dissociation of adsorbed MoH into adsorbed Mo and H on Si-terminated Mo3Si(110) by optB88-vdW//rev-vdW-DF2 (remark: this method puts whole depositions too far uphill) -> reaction energy (each species adsorbed separately) 0.37 eV
N on O's site in amorphous In-Ga-Zn oxide (In:Ga:Zn = 4:1:1), at an O site originally bonded to In at 2.14 Å, In at 2.18 Å, In at 2.24 Å, In at 2.40 Å by HSE06 (relaxed in HSE06) (remark: a learned potential made the glass; not checked against measurements, and a related check on crystals missed; one site in one model) -> transition level below conduction band (+1/0) 0.63 eV, transition level below conduction band (0/-1) 0.63 eV, transition level above valence band (+1/-1) 1.57 eV, transition level above valence band (+1/0) 1.57 eV, transition level above valence band (0/-1) 1.57 eV
CHCHCCCH2CHC* → CCHCH2CCCHC* + H* on Ir(111) by harmonic transition-state theory on optB88-vdW//rev-vdW-DF2 (remark: the same calculation in rev-vdW-DF2 missed its lab check on barriers) -> log10 of the forward rate constant in s⁻¹ (200 °C) 4.8, log10 of the forward rate constant in s⁻¹ (300 °C) 6.3, log10 of the forward rate constant in s⁻¹ (400 °C) 7.4, log10 of the backward rate constant in s⁻¹ (300 °C, per site at unit coverages) 7.9
aqueous cleavage of the Si-N bond of Si(NH2)2F-NHSiH3 (a cluster model of silicon nitride) by water (helped by acetic acid), 3 additional explicit H₂O, etchant at 1 mol L⁻¹, associative reaction path by ωB97M-V/SMD//B3LYP-D4 (remark: this method missed its lab check; probably overstates the barrier, as another protonated group would leave first; ωB97M-V's Si-N barriers are far below those from measured etch rates) -> gas-phase electronic part of the Gibbs energy barrier at 25 °C 70.7 kJ/mol, continuum solvation part of the Gibbs energy barrier at 25 °C -20.5 kJ/mol, zero-point part of the Gibbs energy barrier at 25 °C -16.7 kJ/mol, thermal enthalpy part of the Gibbs energy barrier at 25 °C 1.1 kJ/mol, entropic (-TΔS) part of the Gibbs energy barrier at 25 °C -0.5 kJ/mol
oxygen-deficient Ga-doped rutile TiO2 (2 Ti-site Ga and 1 O vacancy in 8 f.u.), most stable configuration found, (101)-oriented film pseudomorphic on MoO2, P1 symmetry by r2SCAN+rVV10 (remark: not checked against measurements; for one orientation of the dopants) -> calculated band gap 2.60 eV
rutile TiO2 with 1 Pb for Ti and 2 F for O in 8 formula units, lowest arrangement found, stress-free, space group Imm2, the ideal rutile cell's axes a ≤ b by PBEsol on r2SCAN+rVV10 geometries (remark: not checked against measurements) -> mean Born effective charge of Ti along a 5.41 e, mean Born effective charge of Ti along b 5.41 e, mean Born effective charge of Ti along c 6.08 e, mean Born effective charge of Pb along a 3.28 e, mean Born effective charge of Pb along b 3.28 e, mean Born effective charge of Pb along c 3.90 e
H interstitial in an amorphous Ga-Zn mixed oxide (Ga:Zn = 1:1 by moles of metal), site average by DFT-r2SCAN (remark: a learned potential made the glass; not checked against measurements; leaves out levels buried in the valence band, so may be too shallow; some of its traps are shallow in r2SCAN, and may ionise in a larger cell) -> filled Kohn-Sham defect level relative to the conduction band minimum (charge -1, as a hydroxyl beside two trapped electrons) -0.90 eV
gaseous Cu2(C10H19N2)2 (C10H19N2 has SMILES CC(C)(C)N=C1CCC(C)(C)[N-]1), from the crystal with space group P21/c, 2 formula units per primitive cell by rev-vdW-DF2 -> dipole moment 0.00 D, lowest harmonic wavenumber 11 cm-1, mean Cu-N bond length 1.874 Å, mean bridged Cu-Cu distance 2.461 Å
surface reaction SiH2Cl2_ads → SiHCl2_ads + H_ads on C54-type TiSi2(131) terminated by both Si and Ti atoms (axis convention a < b < c) by optB88-vdW//rev-vdW-DF2 (remark: the same calculation in rev-vdW-DF2 missed its lab check; it probably has a faster way to split) -> activation barrier from the adsorbed reactant 0.00 eV, energy of the transition state relative to the gas-phase reactant -1.58 eV
clean Mo(110), MoCl5 adsorbed on a full inhibitor layer of trimethoxy(phenyl)silane (bound by SiPh(OMe)3 → SiC9H13O3* + ½ H2; 1.3 per nm²), 1.54 nm² supercell by transition-state theory on r2SCAN+rVV10 (remark: not checked against measurements; with estimated vibrations) -> Arrhenius activation energy of molecular desorption (400 °C) 4.09 eV, log10 of the prefactor of molecular desorption in s⁻¹ (400 °C) 18.1, log10 of the rate constant of molecular desorption in s⁻¹ (250 °C) -21.4, log10 of the rate constant of molecular desorption in s⁻¹ (400 °C) -12.6, log10 of the rate constant of molecular desorption in s⁻¹ (550 °C) -7.0
wurtzite gallium mononitride (space group No. 186), Ga antisite on the N site, ground-state structure at each charge state q by DFT-HSE06 (remark: not checked against measurements) -> change in formation energy at a hydrostatic volume change of -1.5% (charge +1, Fermi level at the valence band top) 338 meV, change in formation energy at a hydrostatic volume change of +1.5% (charge +1, Fermi level at the valence band top) -332 meV, change in formation energy at -2% biaxial strain in the (001) plane (charge +1, Fermi level at the valence band top) 713 meV, change in formation energy at +2% biaxial strain in the (001) plane (charge +1, Fermi level at the valence band top) -583 meV, change in formation energy at -1% strain under uniaxial stress along [100] in the most favourable orientation (charge +1, Fermi level at the valence band top) 156 meV, change in formation energy at +1% strain under uniaxial stress along [100] in the most favourable orientation (charge +1, Fermi level at the valence band top) -89 meV
Si-Si bond hydrolysis (Si cluster model: Si(OH)3-SiH3, assisting ion: F⁻, solvent: water), 3 extra explicit H2O, [etchant] = 1 M, associative alternative to the lowest pathway found by PBE0-D3(BJ)/SMD//B3LYP-D4 (remark: this method missed its lab check) -> Gibbs energy barrier at 25 °C (largest rise from the reactants or any minimum reached first) 77.5 kJ/mol
gas-phase reaction AlMe2(iPr) → AlMe2 + iPr by a collision-limit estimate on CCSD(T)//PBE0-D3(BJ) (remark: not checked against measurements) -> log10 of an upper bound on the high-pressure rate constant in s⁻¹ (200 °C) -14.6, log10 of an upper bound on the high-pressure rate constant in s⁻¹ (300 °C) -8.8, log10 of an upper bound on the high-pressure rate constant in s⁻¹ (400 °C) -4.7
intermediate in the aqueous cleavage of the In-O bond of In(OH)2(H2O)-OGa(OH)2(H2O) (a cluster model of an oxide of In, Ga, Zn or Sn, such as IGZO or ITO) by F⁻, 3 further explicit waters, etchant at 1 mol/L, a path on which the metal first binds the new group; at this point: with the bond whole and a new group other than water on the metal by B3LYP-D4/C-PCM -> In-O distance (bond to the leaving group) 2.250 Å, In-F distance (new bond) 2.089 Å, angle between the new bond and the bond to the leaving group 170 degrees
amorphous In-Zn-O with In:Zn = 1:2, H atom (neighbours Zn at 1.66 Å (which has 4 O), Zn at 1.78 Å (3 O); nearest O at 2.28 and 2.42 Å) at interstitial H (charge 0; as H on metal; nearest metals Zn at 1.7 Å, Zn at 1.8 Å, In at 2.8 Å, Zn at 2.9 Å and Zn at 3.3 Å) by DFT-r2SCAN (remark: a learned potential made the glass; the structure isn't a minimum in HSE06; this form is never the stable one in HSE06) -> net s spin on the atom (in its PAW sphere) 0.132 electrons
Al–ligand bond cleavage in adsorbed Al(N(CH3)2)3Br yielding surface-bound Al(N(CH3)2)2Br and N(CH3)2 fragments on Al-terminated Al3Ta(110) by RPBE//rev-vdW-DF2 (remark: this method puts whole depositions too far uphill) -> reaction energy (each species adsorbed separately) -1.26 eV
monoclinic HfO2 (space group P21/c), In on Hf's site next to a vacancy of O, charge -2, spin 1/2, on the O site with 3 Hf at a mean 2.08 Å, about C1 symmetry, nucleus: Hf with 6 O at 2.10 to 2.24 Å, with the most spin by DFT-HSE06 (remark: hardly checked against measurements for such a metal; the orbital term is left out, and may be large; the isotropic part lacks core polarization) -> isotropic ¹⁷⁷Hf hyperfine coupling a -29.0 MHz, axial ¹⁷⁷Hf hyperfine coupling b (A∥ = a + 2b) 8.77 MHz
β-Si3N4(0001) surface terminated with 6.0 NH2 and 6.0 NH per nm², band of the antisymmetric N-H stretch of weakly hydrogen-bonded NH2 bonded to Si (3 modes per cell) at the reacting site before the step N-H* + Hf(OMe)4 → N-Hf(OMe)3* + MeOH, cell area 1.5 nm² by rev-vdW-DF2 -> mean length of the stretching bonds 1.021 Å
OH-terminated amorphous SiO2 (4.1 OH nm⁻²), reacted CO2 (inserted into a surface Si-O bond), adsorbed at a surface density of 0.69 × 10¹⁴ per cm² by r2SCAN on r2SCAN+rVV10 geometries (remark: one small patch, and a learned potential made the glass; the surface is metastable, as it has a lower form; other products may be lower) -> shift of the vacuum level by the adsorbate (relative to the adsorbate-free surface) 0.14 eV
MoP (space group P-6m2), free-standing 0.8 nm thick (0001) film, 5 atomic layers, both faces Mo-terminated, with 5.5 O atoms/nm² adsorbed in an ordered layer on the top face by PBEsol on rescaled r2SCAN geometries (remark: not checked against measurements) -> adsorption energy per O atom (against ½ O2, negative if bound, without zero-point energy) -4.42 eV
amorphous InGaZnO4 of low density (4.75 g/cm³), H atom (neighbours Zn at 1.76 Å (which has 3 O), Zn at 1.78 Å (4 O); nearest O at 2.26 and 2.35 Å) with the most spin in its sphere at interstitial H (charge 0; as H on metal; nearest metals Zn at 1.8 Å, Zn at 1.8 Å, In at 2.7 Å, Ga at 2.9 Å and In at 3.1 Å) by HSE06 on r2SCAN geometries (remark: a learned potential made the glass; the structure isn't a minimum in HSE06; this form is never the stable one in HSE06) -> net s spin on the atom (in its PAW sphere) 0.222 electrons
gas-phase reaction Hf(MeCp)(NEtMe)3 → Hf(MeCp)(NEtMe)2 + NEtMe by a collision-limit estimate on ωB97M(2)//PBE0-D3(BJ) (remark: not checked against measurements) -> log10 of an upper bound on the high-pressure rate constant in s⁻¹ (200 °C) -21.2, log10 of an upper bound on the high-pressure rate constant in s⁻¹ (300 °C) -13.9, log10 of an upper bound on the high-pressure rate constant in s⁻¹ (400 °C) -8.8
CaF2 (111), reaction Ca* + 2 F* + Hacac(g) → Ca vacancy + CaF(acac)(g) + HF(g) at a top Ca atom (originally bonded to 7 F), 1.52 nm² surface cell by rev-vdW-DF2//r2SCAN+rVV10 (remark: r2SCAN+rVV10 missed its lab check on which materials etch) -> overall reaction energy per atom removed 5.41 eV
oxygen vacancy (V_O) in the vicinity of the Al2O3/Al0.25Ga0.75N(0001) interface, 1.1 Å into the amorphous Al2O3 from interface 1, the Ga face, (0001), of Al0.25Ga0.75N against Al2O3, at a site bonded to 2 Al + 1 Ga, Fermi level at the VBM of Al0.25Ga0.75N, against O2 molecules by DFT-r2SCAN (remark: one site in one model; not checked against measurements) -> formation energy (charge +1) 3.73 eV, formation energy (charge 0) 5.72 eV